When TaAu2Cu (P4/mmm) is calculated with mBEEF, the mean density of states in a window of roughly ±0.2 eV centred on EF is 0.466 states/eV per atom and the avg. Fermi velocity vF is 6.888 10⁵ m/s.
When Hf4Se (Pm-3m) is calculated with DFT-LDA, the mean density of states in a window of roughly ±0.2 eV centred on EF is 0.758 states/eV per atom.
When ZrRuFeAl (F-43m) is calculated with r2SCAN meta-GGA, the lowest zone-center optical phonon frequency (negative if imaginary) is 201.7 1/cm.
We ran DFT (PBEsol) on CuAg3S2 (I41/a) (+1.6% biaxial strain in the (001) plane, other dimensions held) (remark: doubtful: the result may have an error that comes from the set-up or the analysis) and found that its electron effective mass m* is 0.55 m_e.